The reaction MoO2Cl2 → MoO2Cl* + Cl* at a full inhibitor layer of pivalic acid (bound by tBuCOOH → C5H9O* + O* + ½ H2; 2.6 per nm²) on bare (110) face of molybdenum (1.54 nm² cell) was studied in rev-vdW-DF2//r²SCAN+rVV10 (remark: not checked against measurements), where its reaction energy with the products still adsorbed, referenced to the separated reactants equals -0.98 eV.

Within scalar-relativistic CCSD(T), an isolated pair of neutral C and Hg atoms (lowest electronic state found, relative to the separate atoms) (remark: not checked against measurements) is found to have an interaction energy at a separation of 1.8 Å of 0.301 eV and an interaction energy at a separation of 2 Å of -0.406 eV.

V<sub>Al</sub>-mediated Zn<sub>Al</sub> diffusion in α-Al<sub>2</sub>O<sub>3</sub> (path: the lowest for long-range travel along one line, charge -4) was studied in HSE06 (remark: the pair may not be bound; not checked against measurements), where its migration barrier equals 2.34 eV.

Within HSE06, B on Si's site next to Zn on Si's site in diamond cubic Si in Fd-3m (in its lowest form at each charge) (remark: the pair may not be bound) is found to have a defect level E(-1/-2) − E<sub>v</sub>, hydrostatic strain with ΔV/V₀ = -1.5% of 0.777 eV, a defect level E(-1/-2) − E<sub>v</sub>, hydrostatic strain with ΔV/V₀ = +1.5% of 0.872 eV, a (-1/-2) transition level above the valence band maximum under -2% biaxial (001) in-plane strain, for the lowest-energy orientation of 0.668 eV, a (-1/-2) transition level above the valence band maximum under +2% biaxial (001) in-plane strain, for the lowest-energy orientation of 0.745 eV, a CTL (-1/-2) from the valence band edge at -1% strain, [110] uniaxial loading, most favourable orientation of 0.740 eV and a CTL (-1/-2) from the valence band edge at +1% strain, [110] uniaxial loading, most favourable orientation of 0.805 eV.

Within HSE06, Cl on the S site in CdI2-type HfS<sub>2</sub> (with the pure elements as reservoirs) (remark: not checked against measurements) is found to have a defect formation energy at mid-gap of -0.69 eV, a thermodynamically stable charge state at E<sub>F</sub> = E<sub>VBM</sub> + E<sub>g</sub>/2 of 1 e, an energy of formation for net charge +1 with the electron chemical potential at the VBM of -1.61 eV and an energy of formation for net charge 0 with the electron chemical potential at the VBM of 0.10 eV.

Within r²SCAN+rVV10//rev-vdW-DF2, WI<sub>4</sub> on Si-terminated tetragonal WSi<sub>2</sub>(112) (remark: the same calculation in rev-vdW-DF2 missed its lab check; the surface itself rearranges; some starts fell apart, so it may be short-lived) is found to have an adsorption energy, with more negative values meaning stronger binding of -3.78 eV and a formation energy referenced to solid W and gas-phase HI and H<sub>2</sub> of -4.23 eV.

Within r²SCAN+rVV10, Co4 cluster adsorbed on clean GaN(10-10) (unreacted with the surface) (remark: this method missed its lab check; the flat form isn't level) is found to have an energy of the heaped or upright form less the flat-lying form of 0.46 eV.

a free-standing (001) film of 8 cation layers cut from polar orthorhombic (Pca21) ZrO2 (polar axis c, with 2 H2O taken up on each face per 27 Å² cell, faces named by its polarization as cut) was studied in HSE06 on r²SCAN+rVV10 geometries (remark: not checked against measurements; the film left that phase as it relaxed, and what it became depends on the search; sensitive to the arrangement of H; the k-mesh can miss a band edge), where its ionization potential of the positively poled surface equals 5.87 eV, its ionization potential (IP) of the negative polar face equals 6.55 eV, its E<sub>vac</sub> − E<sub>CBM</sub> at the positive polar face equals 0.65 eV, its depth of the conduction band minimum below the vacuum level of the negative polar face equals 1.33 eV and its calculated energy band gap (counting any surface states) equals 5.22 eV.

(ethylcyclopentadienyl)(pyrrolyl)ruthenium adsorbed on a full inhibitor layer of acetic acid (bound by AcOH + OH* → C2H3O2* + H2O; 0.7 per nm²) on amorphous SiO<sub>2</sub> with a methylated surface, used as a model of SiOCH, having 2.8 Si-CH<sub>3</sub> and 1.4 OH per square nanometer (1.45 nm² cell, gas at 10 Pa) was studied in transition-state theory on r²SCAN+rVV10 (remark: not checked against measurements; one patch of a glass that a learned potential made; the slab may have a lower form; with estimated vibrations), where its log10(equilibrium coverage) of the molecularly adsorbed species at 250 °C, as a fraction of sites and with reactions neglected equals -8.6.

Within r²SCAN with semicore states, a Ga atom (bonded to 4 O at 1.83 to 1.89 Å) in InGaZnO<sub>4</sub> with an amorphous structure (defect-free, quenched sample 6) (remark: such values missed their lab check; a learned potential made the glass) is found to have a NQCC C_Q for Ga-71 of 17.4 MHz.

the reaction SiHBr* → SiH* + Br* on Si-terminated hexagonal MoSi2(10-11) was studied in rev-vdW-DF2 (remark: this method missed its lab check), where its energy barrier for the surface reaction from the adsorbed initial state equals 0.33 eV.

Ag_5 cluster on the clean m-HfO<sub>2</sub>(-111) surface (lowest form found, unreacted with the surface) was studied in rev-vdW-DF2 (remark: the same calculation in r2SCAN+rVV10 missed its lab check), where its energy gain per atom on clustering of isolated adatoms (positive if clustering is favorable) equals 1.00 eV, its energy cost of splitting off one atom as an isolated adatom equals 0.96 eV, its formation energy per atom with respect to bulk metal equals 1.07 eV, its binding energy per atom relative to free atoms (positive = bound) equals 1.69 eV and its reaction energy for dissociation into adsorbed fragments of 3 and 2 atoms equals 0.77 eV.

A free-standing 1.09 nm thick (010) film of TiSi in Pnma (6 atomic layers, 300 K, current along [001]) was studied in RPBE on rescaled r²SCAN geometries (remark: not checked against measurements), where its ballistic electrical conductance per unit width with a rigid -0.2 eV shift of the Fermi level equals 4.57 G₀/nm, its ballistic electrical conductance per unit width with a rigid -0.1 eV shift of the Fermi level equals 3.41 G₀/nm, its ballistic electrical conductance per unit width with a rigid +0.1 eV shift of the Fermi level equals 4.89 G₀/nm and its ballistic electrical conductance per unit width with a rigid +0.2 eV shift of the Fermi level equals 5.14 G₀/nm.

Substitutional Pb in Ta in Im-3m, #229 was studied in r²SCAN + defect scattering theory, where its specific residual resistivity (dilute limit) equals 7.10 μΩ cm per at.%.

single-atom P adsorbate on the Ru(10-15) facet was studied in rev-vdW-DF2, where its d(P_ads–Ru_surf), shortest equals 2.37 Å.

Within transition-state theory on optB88-vdW//r²SCAN+rVV10, bis(2,4-dimethylpentadienyl)ruthenium adsorbed on amorphous Ta2O5 with 4.7 OH per nm² (1.27 nm² cell) (remark: not checked against measurements; one patch of a glass that a learned potential made; the slab has a lower form) is found to have a molecular desorption activation energy from the local Arrhenius slope at 250 °C of 1.37 eV, a base-10 logarithm of the rate constant for desorption of the intact molecule in s⁻¹ at 150 °C of 1.9, a base-10 logarithm of the rate constant for desorption of the intact molecule in s⁻¹ at 250 °C of 5.1, a base-10 logarithm of the rate constant for desorption of the intact molecule in s⁻¹ at 350 °C of 7.2 and a base-10 logarithm of the rate constant for desorption of the intact molecule in s⁻¹ at 450 °C of 8.7.

the electron-induced loss of a singly charged hydrogen cation from gas-phase CaH<sub>2</sub> leaving neutral CaH and 2 free electrons was studied in r²SCAN-D4//ωB97X-D3(BJ) (remark: not checked against measurements), where its thermochemical threshold at 0 K equals 16.06 eV.

rutile TiO2 with 3 Ce for Ti in 8 formula units (one quasi-random cell, stress-free, space group C2, the ideal rutile cell's axes a ≤ b) was studied in PBEsol (remark: the same calculation in PBEsol on the r2SCAN+rVV10 structure missed its lab check), where its a-axis high-frequency permittivity ε<sub>∞</sub> equals 6.03, its ε<sub>∞</sub> along b equals 6.03 and its ε<sub>∞</sub> along c equals 7.55.

the gas-phase reaction C2H6 → C2H5 + H was studied in CCSD(T)//PBE0-D3(BJ) (remark: not checked against measurements), where its ΔH_298K of reaction equals 421.8 kJ/mol.

Within r²SCAN-D4//ωB97X-D3(BJ), the gas-phase dissociation SiH2(thf) → SiH2 + THF (thf: tetrahydrofuran) (remark: not checked against measurements) is found to have a BDE(0 K) of 1.03 eV.

a rutile-type TiO<sub>2</sub>–ZrO<sub>2</sub> superlattice with (110) interfaces (3 and 1 cation planes in turn, stress-free, space group P1, the ideal rutile cell's axes a ≤ b, single domain at 0 K and fixed strain) was studied in LDA (remark: the same calculation in r2SCAN+rVV10 missed its lab check; the rutile cell can't hold a distortion that may lower it; functionals give different space groups; the cell is polar, so this may be a frozen ferroelectric's response; undoped rutile TiO2 comes out much too soft), where its mean out-of-plane relative permittivity over a field sweep of ±1 MV cm⁻¹ equals 113, its polarization induced by 1 MV/cm (normal to the layers, in the stiffer sense) equals 9.84 μC/cm², its energy density stored at 1 MV/cm (normal to the layers, in the stiffer sense) equals 4.71 J/cm³, its polarization induced by 1 MV/cm (normal to the layers, in the softer sense) equals 10.01 μC/cm² and its energy density stored at 1 MV/cm (normal to the layers, in the softer sense) equals 4.78 J/cm³.

Paired Zr and Si vacancies in Zr<sub>2</sub>Si (zirconium silicide) in I4/mcm, #140 was studied in r2SCAN (remark: this method missed its lab check on diffusion in compounds; its lowest form is 2 × Si vacancy plus Si on Zr's site; uses lower magnetic states in which it wasn't relaxed), where its migration barrier along c equals 0.96 eV and its activation enthalpy for diffusion parallel to c, ΔH<sub>f</sub> + ΔH<sub>m</sub>, at stoichiometry and 300 °C equals 6.71 eV.

An Au interstitial defect in beta-Si<sub>3</sub>N<sub>4</sub> in P6<sub>3</sub>/m, #176 (charge 0, spin 1/2, about C3h symmetry, nucleus: N with 3 Si at 1.74 to 1.75 Å, 2.88 Å from the atom with the most spin, mean of 6 alike) was studied in HSE06, where its smallest-magnitude principal value of the ¹⁴N hyperfine tensor equals 3.29 MHz, its ¹⁴N A-tensor eigenvalue of intermediate magnitude equals 3.35 MHz, its A(¹⁴N) principal value (largest in magnitude) equals 7.62 MHz and its core-polarization contribution to the ¹⁴N isotropic hyperfine coupling constant equals -1.26 MHz.

Within HSE06 on r²SCAN+rVV10 geometries, Lu-doped wurtzite AlN with Lu on 16.7% of cation sites ((0001) film at +2% biaxial strain, one quasi-random Al40Lu8N48 cell, lowest unconstrained path found for polarization reversal in 48 formula units) (remark: not checked against measurements) is found to have a polarisation switching barrier of 63.8 meV per formula unit.

LuAgSi (lutetium silver silicide) in P-62m, #189 (r2SCAN structure) was studied in LAK, where its ⟨v<sub>F</sub>⟩ equals 3.95 ×10⁵ m/s.

wurtzite AlN with B on 4.17% of the cation sites and Gd on 4.17% of the cation sites (stress-free, one quasi-random Al44B2Gd2N48 cell) was studied in HSE06 (remark: the same calculation in r2SCAN+rVV10 missed its lab check), where its electromechanical coupling factor kt² equals 6.9 %.

the gas-phase ion-pair formation e⁻ + SiMe(vinyl) → SiMe⁺ + C2H3⁻ + e⁻ was studied in B2GP-PLYP-D3(BJ)//ωB97X-D3(BJ) (remark: not checked against measurements), where its thermochemical threshold at 0 K equals 9.98 eV.

the gas-phase reaction Rh(hfac)(cod) + H2 → RhH(cod) + Hhfac (cod: 1,5-cyclooctadiene, hfac: hexafluoroacetylacetonato) was studied in PBE0-D3(BJ) (remark: not checked against measurements; the saddle lies below the separated products; oxidative addition wasn't searched), where its enthalpy of activation, ΔH‡, at T = 298 K for a single step, with separated reactants as the zero of enthalpy equals 94.2 kJ/mol and its Eyring activation entropy of one step at 298 K and 1 bar, with separated reactants as reference equals -105 J/(mol K).

Within ωB97M-V/SMD//B3LYP-D4 with 12 explicit outer waters, the aqueous equilibrium [VO(OH)3] + Cl⁻ + H2O + H⁺ ⇌ [VO2Cl(H2O)3] (remark: not checked against measurements, and ωB97M-V/SMD's mean absolute error on binding constants is 1.8 log units) is found to have a logarithm of the equilibrium constant (log_10 K) at 25 °C of -2.6 and a standard reaction Gibbs energy at 25 °C of 14.7 kJ/mol.

Within ωB97M-V//ωB97X-D3(BJ), the gas-phase dissociative ionization e⁻ + MnCl(CO) → MnCl + CO⁺ + 2 e⁻ (remark: not checked against measurements; unsure, as CCSD(T) disagrees) is found to have a thermochemical threshold at 0 K of 14.81 eV.

the gas-phase dissociation PbOCl2⁺ → PbCl2⁺ + O was studied in ωB97M-V//ωB97X-D3(BJ) (remark: not checked against measurements), where its 0 K dissociation energy equals 0.98 eV.

Within RPBE//rev-vdW-DF2, atomic H adsorbed on N/Ti-terminated TiN(100) (remark: the same calculation in rev-vdW-DF2 missed its lab check) is found to have a formation energy with H<sub>2</sub>(g) as the reference state of 0.31 eV.